At the BLYP level, CdBa4O5 [No. 87] (using the Ba4SrO5 cell parameters) shows an electron effective mass of 0.41 electron masses.